First-principles data

Compound & System & Theory & Remark & Result \\
\hline
aqueous conversion of [Zr(O2)2(H2O)4] (distorted dodecahedral, singlet, ligand bound by 4 O) to [Zr(HO2)(O2)(OH)(H2O)2] (pentagonal bipyramidal, singlet, ligand bound by 3 O and 1 OH, protonated at coordinated O) & balanced by liquid water; ligand, in any protonation state: peroxide & r2SCAN-D4/SMD//B3LYP-D4 with no outer waters & not checked against measurements & standard Gibbs energy change at 25 °C 5.8 kJ mol⁻¹ \\
WCl$_6$ adsorbed on hydroxylated m-ZrO$_2$($\bar{1}$11), 4.5 bridging OH nm⁻² & coverage 0.75 × 10¹⁴ cm⁻², molecular state & r2SCAN+rVV10 & at best metastable, as a reacted form is lower in r2SCAN+rVV10; a bond of the surface opens & shortest Cl_ads–Zr_surf bond distance 2.68 Å; shortest W_ads–O_surf bond distance 1.77 Å; shortest O-H···Cl hydrogen bond length, from surface H to acceptor Cl 2.07 Å; largest adsorption-induced change in W-Cl bond length 0.334 Å \\
GeCl(OH)$_4$- + Cl- + H+ = GeCl$_2$(OH)$_3$- + H$_2$O (aqueous) & - & DLPNO-CCSD(T)/CBS//B3LYP-D4 plus ωB97M-V/SMD solvation with no outer waters and a literature proton hydration energy & not checked against measurements, and ωB97M-V/SMD's mean absolute error on binding constants is 8.1 log units & log K at 25 °C 8.6 \\
gaseous Ru(allyl)Br(CO)3 & name: (allyl)bromotricarbonylruthenium & ωB97M-V//ωB97X-D3(BJ) & - & ground-state multiplicity 1 \\
bare WC(0001), ending in W & reaction H2 → H* + H*, surface cell area 0.88 nm², p = 10 Pa & transition-state theory on rev-vdW-DF2//r2SCAN+rVV10 & r2SCAN+rVV10 missed its lab check on barriers; assumes that the H is carried off & log10 of the net turnover frequency in s⁻¹ at 150 °C, neglecting competing reactions 5.2; log10 of the net turnover frequency in s⁻¹ at 250 °C, neglecting competing reactions 5.1; log10 of the net turnover frequency in s⁻¹ at 350 °C, neglecting competing reactions 4.9; log10 of the net turnover frequency in s⁻¹ at 450 °C, neglecting competing reactions 4.8 \\
polar orthorhombic HfO$_2$ with both Sn substitution (6.25% of cation sites) and uncompensated O-site vacancies (1.56% of O sites) & zero stress, one Hf$_{30}$Sn$_2$O$_{63}$ SQS supercell, coherent switching path through the t-phase & DFT-LDA & the same calculation in r2SCAN+rVV10 missed its lab check; the tetragonal structure is distorted; real films switch at far lower fields & theoretical intrinsic coercivity from the steepest slope of the polarization-reversal path, forward 16.5 MV/cm; homogeneous-switching coercive field from the path's steepest slope, backward 12.2 MV/cm \\
wurtzite AlN with Mg on 12.5% of the cation sites and Si on 12.5% of the cation sites & stress-free, one quasi-random Al36Mg6Si6N48 cell, single domain & HSE & the same calculation in r2SCAN+rVV10 missed its lab check & d33 5.7 pm/V; d31 -2.3 pm/V; d15 -2.8 pm/V; d33,f (clamped film, along c) 4.25 pm/V \\
gas-phase reaction SiMe3(nBu) → SiHMe3 + C4H8 & C4H8: 1-butene & r2SCAN-D4//PBE0-D3(BJ) & not checked against measurements & enthalpy of reaction at 298 K 121.6 kJ mol⁻¹ \\